DFT results

* dolomite-type BaB₂SnO₆, biaxially strained by -1.5% in the (0001) plane, cell otherwise fixed: GGA-PBEsol lowest optical phonon frequency at Γ (imaginary shown as negative) 90.77 cm⁻¹, ⟨ε∞⟩ 3.308, zero-frequency electronic refractive index (directional average) 1.819, refractive index difference ne − no -0.107
* delafossite CuGaO₂ [#166], (101̄0) in-plane biaxial strain of -0.5%: r²SCAN lowest optical phonon frequency at Γ (imaginary shown as negative) 132.7 cm⁻¹
* Al₂BAs₃ [#156], -1% [0001] uniaxial strain: r²SCAN lowest optical phonon frequency at Γ (imaginary shown as negative) 69.02 cm⁻¹, average κL at 300 K 33.27 W/m-K, phonon thermal conductivity perpendicular to the c-axis at 300 K 35.04 W/m-K, phonon thermal conductivity along the c-axis at 300 K 29.71 W/m-K, orientation-averaged phonon thermal conductivity at 300 K for isotopically pure material 33.44 W/m-K
* tetradymite-type Sb₂SeTe₂: rVV10 lowest optical phonon frequency at Γ (imaginary shown as negative) 42.77 cm⁻¹
* Pb₃CdS₄ [#12]: PET-OMAD-S (machine-learned potential) lowest optical phonon frequency at Γ (imaginary shown as negative) 46.47 cm⁻¹
* Ta₄Nb₄MnFe [#65], +2.4% [010] uniaxial strain: MACE-MPA-0 (machine-learned potential) lowest optical phonon frequency at Γ (imaginary shown as negative) 68.96 cm⁻¹
* Ba2IrCu [R3m], -0.75% biaxial strain in the (0001) plane: r²SCAN lowest optical phonon frequency at Γ (imaginary shown as negative) 56.02 cm⁻¹
* Ba₂PtZnN [#123]: LDA lowest optical phonon frequency at Γ (imaginary shown as negative) 43.25 cm⁻¹
* NiAs-type ScTe, (112̄0) in-plane biaxial strain of +2%: r²SCAN lowest optical phonon frequency at Γ (imaginary shown as negative) 112.8 cm⁻¹
* InCdBiCl₆ [#149]: GGA-PBEsol lowest optical phonon frequency at Γ (imaginary shown as negative) 32.11 cm⁻¹, ⟨ε∞⟩ 4.020, zero-frequency electronic refractive index (directional average) 2.005, refractive index difference ne − no -0.062
* Zn2Al [C2/m]: r²SCAN lowest optical phonon frequency at Γ (imaginary shown as negative) 77.61 cm⁻¹
* ZrGe [#63], biaxially strained by +3% in the (001) plane, cell otherwise fixed: HSE lowest optical phonon frequency at Γ (imaginary shown as negative) 90.67 cm⁻¹